HSE06 hybrid DFT predicts that Ga-site W (W_{Ga}) in wurtzite GaN in P63mc (net spin 1 μB at charge +2 and 2 μB at charge +1) has a transition level above valence band (+2/+1) of 1.91 eV and a transition level below conduction band (+2/+1) of 1.30 eV.
HSE06 on r2SCAN geometries gives a Ga atom (bonded to 4 O at 1.80 to 1.93 Å) in low-density amorphous InGaZnO4 (4.75 g/cm³) (defect-free, quenched sample 5) (remark: such values missed their lab check; a learned potential made the glass; the sign means little, as η is near 1) a quadrupole coupling C_Q of ⁷¹Ga of -24.0 MHz.
r2SCAN meta-GGA gives F-43m SiGe containing 8.7×10²⁰ cm⁻³ of N_Si defects (3.7% of Si sites) (ordered alloy, periodic array of neutral dopants, at the undoped r2SCAN lattice, no spin-orbit coupling) (remark: not checked against measurements) a shift of the valence band edge on doping (aligned at the host's cores) of -0.050 eV, a spectral weight kept by the valence band edge of 93 %, a share of the valence band edge on N of 1.8 %, a shift of the conduction band edge on doping (aligned at the host's cores) of -0.016 eV, a spectral weight kept by the conduction band edge of 93 % and a share of the conduction band edge on N of 3.4 %.
ωB97M-V/C-PCM//B3LYP-D4 with no outer waters predicts that [Mn(H2O)6]³⁺(aq) + Cl⁻(aq) ⇌ [MnCl(H2O)5]²⁺(aq) + H2O (remark: the same calculation in ωB97M-V/SMD missed its lab check) has a log10 of the binding constant at 25 °C of 19.2.
rev-vdW-DF2 gives atomic Br adsorbed on Si-terminated TaSi2(10-12) a shortest bond from adsorbate Br to surface Si of 2.38 Å and a shortest bond from adsorbate Br to surface Ta of 2.77 Å.
harmonic transition-state theory on optB88-vdW//rev-vdW-DF2 predicts that the decomposition of adsorbed SiHOC(CF3)(CHC(CF3)(O)) to adsorbed hfac and SiH on Cu(111) (hfac: hexafluoroacetylacetonate) (remark: the same calculation in rev-vdW-DF2 missed its lab check on barriers) has a log10 of the forward rate constant in s⁻¹ (200 °C) of 8.6, a log10 of the forward rate constant in s⁻¹ (300 °C) of 9.5, a log10 of the forward rate constant in s⁻¹ (400 °C) of 10.1 and a log10 of the backward rate constant in s⁻¹ (300 °C, per site at unit coverages) of 11.9.
ωB97X-D3(BJ) predicts that gaseous SeHI (name: hydridoiodoselenium) has a Se-H distance of 1.464 Å, a Se-I distance of 2.484 Å and a H-Se-I angle of 94 degrees.
rev-vdW-DF2//r2SCAN+rVV10 predicts that the reaction MoO2Cl2 → MoO2Cl* + Cl* at a full inhibitor layer of butyltrihydroxysilane (bound by Si(nBu)(OH)3 → SiC4H11O3* + ½ H2; 5.6 per nm²), less one molecule per cell, on pristine TiN(100) (1.78 nm² cell) (remark: not checked against measurements; from a constrained structure, not a true saddle) has a transition-state energy (relative to the separated reactants) of 0.21 eV, an activation barrier (from the adsorbed state) of 0.98 eV and a shift of the transition-state energy by the inhibitor (inhibited less uninhibited surface, each at its best site) of 3.46 eV.
r2SCAN+rVV10 gives a 2-atom Sn cluster on bare NiSi(010), in the setting Pnma, whose b is the shortest axis (lowest form found, including any reaction with the surface) (remark: may include a change of the surface itself; it reacts with the surface, and a lower structure may well be missing; the thin slab distorts; the surface is metastable, as it has a lower form) a shortest Sn-Sn distance within the cluster of 3.62 Å, a shortest distance to a surface Ni atom of 2.58 Å, a net Bader charge on the cluster of 0.75 e, a net Hirshfeld spin moment on the cluster of 0.0 μB and an adhesion energy against the free cluster frozen in this shape (positive if bound) of 7.34 eV.
r2SCAN+rVV10 predicts that an inhibitor layer of acetic acid (bound by AcOH → C2H3O2* + ½ H2) on clean (0001) surface of ruthenium (1.57 nm² cell, 0.6 molecules per nm²) has a work function of 4.72 eV.
rev-vdW-DF2 with HSE06 band edges gives Y-site Pd (Pd_{Y}) in cubic Y2O3 (on the 8a site with 6 O neighbours at a mean 2.28 Å, with the pure elements as reservoirs) (remark: not checked against measurements) a formation energy with Fermi level in mid gap of 9.30 eV and a most stable charge with Fermi level in mid gap of 0.00 e.
transition-state theory on optB88-vdW//r2SCAN+rVV10 predicts that the reaction HfCl4 → HfCl3* + Cl* at a full inhibitor layer of 3-hexyne (bound by hexyne → C6H9* + H*; 2.6 per nm²) on clean C54-TiSi2(001) (1.57 nm² cell, gas at 10 Pa) (remark: not checked against measurements; an unconfirmed saddle; other bonds change too; the slab has a lower form; with estimated vibrations) has a Arrhenius activation energy of the reaction from the adsorbed state (250 °C) of 1.37 eV, a log10 of the rate constant of the reaction from the adsorbed state in s⁻¹ (250 °C) of -1.3, a log10 of the reverse rate constant in s⁻¹ (250 °C) of 11.5 and a log10 of the forward rate per site in s⁻¹, ignoring the reverse reaction (250 °C) of -9.5.
scalar-relativistic MP2 predicts that the N + Na system (two neutral atoms in free space) (lowest electronic state found, relative to the separate atoms) (remark: not checked against measurements) has an interaction energy (0.3 Å apart) of 846.0 eV, an interaction energy (0.35 Å apart) of 592.6 eV, an interaction energy (0.4 Å apart) of 421.2 eV, an interaction energy (0.45 Å apart) of 303.9 eV, an interaction energy (0.5 Å apart) of 222.1 eV and an interaction energy (0.6 Å apart) of 123.9 eV.
rev-vdW-DF2 predicts that the elementary step TiBr4* + H* → TiBr3* + HBr* on TiSi(210) with Si termination (b < c < a setting) (remark: the barrier may be too low, as DFT didn't follow the whole path) has a Ti-Br distance in the transition state (breaking bond) of 3.33 Å, a Br-H distance in the transition state (forming bond) of 1.55 Å, a magnitude of the transition state's imaginary frequency (rigid slab) of 37 cm-1, a net Bader charge on the adsorbate in the transition state of -0.37 e and a zero-point correction to the forward barrier of -0.02 eV.
DFT (PBEsol) predicts that cation-deficient wurtzite Zn0.67Mg0.33O with 4.17% of cation sites vacant to compensate Al on 8.33% of cation sites (stress-free, one quasi-random Zn26Mg16Al4O48 cell) (remark: not checked against measurements) has a static permittivity perpendicular to c (at fixed strain) of 7.87 and a static permittivity along c (at fixed strain) of 9.48.
rev-vdW-DF2 gives SiCl2* → SiCl* + Cl* on Rh(111) precovered with 7.9 CO/nm² (1.01 nm² cell) (remark: not checked against measurements) a reaction energy (each species adsorbed separately) of 0.00 eV.
DLPNO-CCSD(T)/CBS//B3LYP-D4 plus ωB97M-V/SMD solvation predicts that aqueous-phase silicon–nitrogen bond scission by two HF in silicon nitride modeled as the Si(NH2)3-NH2 cluster (3 further explicit waters, etchant at 1 mol/L, its parts already together, associative path) (remark: this method missed its lab check; ωB97M-V's Si-N barriers are far below those from measured etch rates) has a Gibbs energy barrier at 25 °C (largest rise from the reactants or any minimum reached first) of 44.1 kJ/mol and a log10 of the Eyring rate per bond in s⁻¹ (25 °C, 1 mol/L of preassociated etchant) of 5.1.
scalar-relativistic CCSD(T) gives the F + La system (two neutral atoms in free space) (lowest electronic state found, relative to the separate atoms) (remark: not checked against measurements) an interaction energy (1.2 Å apart) of 21.26 eV, an interaction energy (1.3 Å apart) of 10.67 eV, an interaction energy (1.4 Å apart) of 3.978 eV, an interaction energy (1.5 Å apart) of -0.360 eV and an interaction energy (1.6 Å apart) of -3.183 eV.
CCSD(T)//ωB97X-D3(BJ) gives the gas-phase dissociative ionization e⁻ + BMe3(AsH3) → BMe3⁺ + AsH3 + 2 e⁻ (remark: not checked against measurements) a thermochemical threshold energy at 0 K of 10.00 eV.
HSE06 on r2SCAN geometries predicts that a Ga atom (bonded to 4 O; 3.96 Å from the defect) at an O vacancy holding one H (charge +1; as H on metal; the missing O was bonded to 4 Zn; nearest metals Zn at 1.8 Å, Zn at 2.0 Å, Zn at 2.5 Å, Zn at 3.0 Å and Ga at 3.0 Å) in amorphous Ga-Zn oxide (Ga:Zn = 1:2) (remark: such values missed their lab check; a learned potential made the glass) has a quadrupole coupling C_Q of ⁷¹Ga of 26.5 MHz.
HSE06 ΔSCF on r2SCAN+rVV10 geometries gives a C atom (bonded to 3 H and C) of intact adsorbed Pt(MeCp)Me3 on clean Si(100)-p(2×2) with buckled dimers (coverage 0.85 per nm²) (remark: not checked against measurements; partly dissociated, with a bond stretched by over 18%; at best metastable, as a reacted form is lower) a core-level C 1s binding-energy shift (relative to C bonded to 3 H and C in gaseous Pt(MeCp)Me3) of -0.68 eV.
r2SCAN+rVV10 gives the reaction [C4H7O]* + Ru(tmm)(CO)3 → [C4H7O]Ru(tmm)(CO)2* + CO (Ru(tmm)(CO)3 = tricarbonyl(trimethylenemethane)ruthenium) at a full inhibitor layer of butanal (bound by butanal → C4H7O* + ½ H2; 5.9 per nm²), less one molecule per cell, on bare Mo(110) (1.54 nm² cell) (remark: not checked against measurements; from a constrained structure, not a true saddle) a transition-state energy (relative to the separated reactants) of 2.72 eV and an activation barrier (from the adsorbed state) of 3.10 eV.
DFT (PBEsol) predicts that ZrO2 in the tetragonal P42/nmc structure with Y replacing 12.5% of the cations, charge-balanced by vacancies on 3.12% of the O sites (clamped to the polar phase's (001) plane at +2% biaxial strain, in its own lowest orientation, one quasi-random Zr28Y4O62 cell) (remark: not checked against measurements; the tetragonal cell is distorted, and is tetragonal only on average) has a mean optical permittivity of 5.23.
binary-encounter-Bethe (BEB) theory on Hartree-Fock orbitals with an ωB97M-V threshold predicts that gaseous TaCl2(OMe) (name: dichloro(methoxo)tantalum) (remark: not checked against measurements; Hartree-Fock's electronic state may differ from DFT's; spin-contaminated) has a total electron-impact ionization cross section at 50 eV of 14.4 Å², a total electron-impact ionization cross section at 70 eV of 15.2 Å², a total electron-impact ionization cross section at 100 eV of 14.7 Å², a total electron-impact ionization cross section at 200 eV of 11.6 Å², a total electron-impact ionization cross section at 500 eV of 6.81 Å² and a total electron-impact ionization cross section at 1000 eV of 4.13 Å².
detailed balance with unit sticking on rev-vdW-DF2 gives AlH2Cp adsorbed on Al-terminated RuAl(100) (remark: this method missed its lab check on binding energies) a log10 of the desorption rate constant in s⁻¹ (200 °C) of -7.5, a log10 of the desorption rate constant in s⁻¹ (300 °C) of -3.0 and a log10 of the desorption rate constant in s⁻¹ (400 °C) of 0.1.
a collision-limit estimate on PBE0-D3(BJ) gives the gas-phase reaction WF5(hmds) → WF5 + hmds (hmds: bis(trimethylsilyl)amido) (remark: not checked against measurements) a log10 of an upper bound on the high-pressure rate constant in s⁻¹ (200 °C) of -15.1, a log10 of an upper bound on the high-pressure rate constant in s⁻¹ (300 °C) of -8.6 and a log10 of an upper bound on the high-pressure rate constant in s⁻¹ (400 °C) of -4.1.
one-shot HSE06 on r2SCAN+rVV10 orbitals and geometries gives a T-phase (P42/nmc) HfO2 (001) film with 8 layers of metal ions and vacuum on both sides (indexed on a 3.6 × 3.6 × 5.2 Å cell, with 2 H2O taken up on each face per 25 Å² cell) (remark: this method missed its lab check; it may have no barrier to the lower form; sensitive to the arrangement of H; only metastable; the k-mesh can miss a band edge) an ionisation energy (from the bulk band edge, mean of both faces) of 7.47 eV.
HSE06 on r2SCAN geometries gives an O atom (bonded to 2 In and 1 Ga; 3.48 Å from the defect) at an O vacancy holding one H (charge -1; as H on metal; the missing O was bonded to 2 In and 1 Ga; nearest metals Ga at 1.8 Å, In at 2.2 Å, In at 2.4 Å, Ga at 3.4 Å and Zn at 3.5 Å) in amorphous 3:1:2 indium-gallium-zinc oxide (remark: such values missed their lab check; a learned potential made the glass; it may ionize in a larger cell; metals trap two of the electrons, and in HSE06 such forms are almost never as stable as charge +1; the sign means little, as η is near 1) a quadrupole coupling C_Q of ¹⁷O of 5.34 MHz.
unimolecular rate theory on ωB97M(2)//PBE0-D3(BJ) predicts that gaseous CuF (10 Pa in 100 Pa of N2) (remark: the same calculation in ωB97M-V missed its lab check on main-group rates) has a log10 of an upper bound on the total one-step unimolecular decomposition rate in s⁻¹ (100 °C) of -49.9, a log10 of an upper bound on the total one-step unimolecular decomposition rate in s⁻¹ (200 °C) of -37.9, a log10 of an upper bound on the total one-step unimolecular decomposition rate in s⁻¹ (300 °C) of -30.1 and a log10 of an upper bound on the total one-step unimolecular decomposition rate in s⁻¹ (400 °C) of -24.7.
r2SCAN+rVV10 predicts that initially bare NiAl(110), after adsorbing 8.7 S per nm² (0.92 nm² cell) (remark: a rebuilt layer, which a real surface needn't reach; this method missed its lab check on level shifts) has a work function of 5.57 eV and a change in work function from the unmodified surface of 0.70 eV.
transition-state theory on HSE06-D3(BJ)//r2SCAN+rVV10 (no better than guessing on published processes) gives the initial uptake of tetrakis(tert-butoxo)hafnium with no inhibitor on amorphous WO3 (a proxy for native W oxide) versus amorphous HfO2 at OH surface densities of 4.1 and 6.7 nm⁻² respectively (precursor at 10 Pa) (remark: r2SCAN+rVV10 missed its lab check on sticking probabilities; first steps on ideal surfaces, not a film's selectivity; one patch of a glass that a learned potential made; this approach missed its lab check on selectivity; uptake on oxidised W may be too high) a log10 of the uptake rate on oxidised W over that on HfO2 (150 °C) of 0.0, a log10 of the uptake rate on oxidised W over that on HfO2 (250 °C) of 0.0 and a log10 of the uptake rate on oxidised W over that on HfO2 (350 °C) of 0.0.
HSE06 on r2SCAN geometries predicts that an In atom (with a share of the trapped electrons; neighbours O at 2.15, 2.17, 2.18, 2.22 and 2.29 Å; nearest metal In at 2.94 Å; 1.89 Å from the defect) at an O vacancy holding one H (charge -1; as H on metal; the missing O was bonded to 2 In and 2 Zn; nearest metals In at 1.6 Å, In at 1.9 Å, In at 2.5 Å, Zn at 2.5 Å and Zn at 2.8 Å) in amorphous 5:1:6 indium-gallium-zinc oxide (remark: such values missed their lab check, which had only other elements; a learned potential made the glass; it may ionize in a larger cell; metals trap two of the electrons, and in HSE06 such forms are almost never as stable as charge +1; includes a lasting rearrangement of the glass) has a quadrupole coupling C_Q of ¹¹⁵In of 94 MHz and a field-gradient asymmetry η of 0.66.